LuFeO3 orthoferrite (100), 5.5 Å thin film
functional: r2SCAN
remark: doubtful: the result may have an error that comes from the set-up or the analysis
maximum spin magnetic moment on a single atom: 3.869 Bohr magnetons

intermetallic Sc4FeCo3 (100) (space group I4/mmm, tetragonal), 6.5 Å thin film
functional: r2SCAN+rVV10
total magnetic moment per atom: 0.40 μ_B/atom

intermetallic Ba2ZnSn (space group Fm-3m, cubic)
functional: PBEsol
v_L (polycrystal): 3.036 km s⁻¹
transverse sound velocity v_t of the polycrystalline aggregate: 1.752 km s⁻¹
Θ_D (elastic): 177.5 K

intermetallic CoCu6 (10-11) (space group R-3m, rhombohedral), 10.8 Å thin film
functional: r2SCAN
average nearest-neighbour interatomic distance: 2.472 Å
z_max − z_min of the slab's atomic positions: 10.37 Å
minimum interatomic distance: 2.395 Å

SrMgPd2Ga (space group I-4m2), (100) surface, 6.3 Å film
functional: mBEEF
N(E) within ~0.2 eV of E_F: 0.495 states/eV per atom

InGaZnO4 (indium gallium zinc oxide) (space group R3m, rhombohedral), Ta_{In} center, on 1 of 4 sublattice sites
functional: r2SCAN
lattice parameter along the a axis: 3.330 Å
cell parameter along the c axis: 25.87 Å
mean dopant-site bond length (CN = 6): 2.033 Å
per-atom volume change ΔV/V_0: 1.594 %

Sr3CoIrO6 (strontium cobalt iridium oxide) (space group R-3c, rhombohedral), Fe_{Ir} center, on 1 of 4 sublattice sites
functional: PBEsol
N(E) within ~0.4 eV of E_F: 0.482 states/eV per atom
spin polarisation of the electronic states near the Fermi level: -60.47 %
net μ_spin per cell: 16.95 Bohr magnetons
maximum spin magnetic moment on a single atom: 2.622 Bohr magnetons

La2Ni3AlGe4 (lanthanum nickel aluminum germanide) (space group C222, orthorhombic), In_{Ge} center (site 1 of 3), on 1 of 12 sublattice sites
functional: LDA
N(E) within ~0.4 eV of E_F: 0.440 states/eV per atom

Hf3S3Se2Te, Va_{Hf}^{×} center (next to 5 S and 1 Se) in a sheet, 27-atom supercell, elemental reference states
functional: PBEsol
formation energy E_f: 6.13 eV

Ba2LaNbO6 (barium lanthanum niobium oxide) (space group C2/m, monoclinic), Zn_{Nb} center, on 1 of 4 sublattice sites
functional: PBEsol
remark: doubtful
net μ_spin per cell: 0.282 Bohr magnetons
maximum spin magnetic moment on a single atom: 0.025 Bohr magnetons

Pb2TiSnO6 (lead titanium tin oxide) (space group P4/mmm, tetragonal)
functional: GAM
calculated bandgap energy: 2.11 eV

VNbO4 (vanadium niobium oxide) (space group P-421m, tetragonal), (100) face, 7.0 Å thin film
functional: r2SCAN
surface energy γ: 1.28 J/m²

intermetallic Ni4Cu3Zn (space group I4/mmm, tetragonal)
functional: PBEsol
elastic constant C44: 142.8 GPa
ν (Hill average): 0.360
v_L (polycrystal): 5.400 km s⁻¹
transverse sound velocity v_t of the polycrystalline aggregate: 2.523 km s⁻¹
Θ_D (elastic): 380.8 K

intermetallic TaMoRh3Co3 (space group P-6m2, hexagonal), H_{i}^{×} center, supercell size: 24 atoms
functional: PBEsol
maximum change in position of a host atom: 0.054 Å

intermetallic TaNiGa (10-10) (space group P-62m, hexagonal), 16.3 Å thin film
functional: HSE06
workfunction: 4.32 eV

intermetallic MnFe4CoNi2 (space group P2/m, monoclinic), Mn_{Ni}^{×} center, supercell size: 32 atoms
functional: vdW-DF2
remark: doubtful
N(E) within ~0.4 eV of E_F: 1.282 states/eV per atom
spin polarisation of the electronic states near the Fermi level: 1.10 %
net μ_spin per cell: 27.75 Bohr magnetons
maximum spin magnetic moment on a single atom: 2.071 Bohr magnetons

Zr3InC (space group Pm-3m), neutral In vacancy, 40-atom cell, from the pure elements
functional: PET-MAD-S 1.6 (machine-learned potential)
formation energy E_f: 3.93 eV

intermetallic Ti2NbRu6Al3 (space group P-3m1, trigonal)
functional: OFR2
N(E) within ~0.4 eV of E_F: 0.691 states/eV per atom

corundum-type V2O3 (space group R-3c)
functional: HSE06
remark: doubtful
calculated bandgap energy: 0.67 eV
experiment: V2O3 (phase not stated): band gap = 0.6 eV (approximate, insulating phase below about 150 K)

Hf2SnS5Te (space group P3m1, trigonal), Va_{Hf}^{×} center (3-fold site), supercell size: 36 atoms
functional: r2SCAN
N(E) within ~0.4 eV of E_F: 0.116 states/eV per atom

HgMg2S2Se (space group P3m1, trigonal)
functional: PBEsol
calculated bandgap energy: 0.61 eV

Ca3SeC3 (space group P-6m2, hexagonal)
functional: HSE06
ΔH_f: -0.66 eV per atom

La2Rh4AgAs3 (space group C222), Pt substituting for Rh (site 2 of 3), 1 in 12
functional: PBEsol
substitution energy: 0.38 eV

tetragonal SrTiO3 (space group I4/mcm), Mg substituting for Sr, 1 in 8
functional: PET-OMat-S (machine-learned potential)
substitution energy: 2.70 eV

TlGaF6 (thallium gallium fluoride) (space group R-3, rhombohedral), Va_{F}^{×} center, 32-atom supercell, elemental reference states
functional: r2SCAN
formation energy E_f: 3.48 eV

intermetallic Ca2YZn3, thin film exposing the (110) face, approximately 8 Å thick
functional: PBEsol
lattice parameter along the a axis: 5.043 Å
b: 10.82 Å
average nearest-neighbour interatomic distance: 3.001 Å
z_max − z_min of the atomic positions: 5.263 Å

Tl2MnSnCl6 (thallium manganese tin chloride) (space group R-3, rhombohedral), (11-20) face, 7.4 Å thin film
functional: r2SCAN
remark: not the ground state
surface energy γ: 0.10 J/m²

intermetallic Fe2Ni5 (space group C2/c, monoclinic)
functional: r2SCAN
total magnetic moment per atom: 1.37 μ_B/atom

SrCuPtGe2 (strontium copper platinum germanide) (space group I-4m2, tetragonal)
functional: HSE06
remark: doubtful: it includes the strain energy of another functional's geometry
ΔH_f: -0.60 eV per atom

La5Pd2Al (space group Fmmm), Ge substituting for Al, 1 in 4
functional: r2SCAN
lattice parameter along the a axis: 11.59 Å
b: 11.58 Å
cell parameter along the c axis: 13.74 Å
mean dopant-site bond length (CN = 10): 3.382 Å
per-atom volume change ΔV/V_0: -0.652 %

Cd3Hg2S4Te (010) (space group Imm2, orthorhombic), 8.5 Å thin film
functional: HSE06
calculated bandgap energy: 1.25 eV

Fe6InGaB (space group P-6)
functional: r2SCAN
ΔH_f: -0.02 eV per atom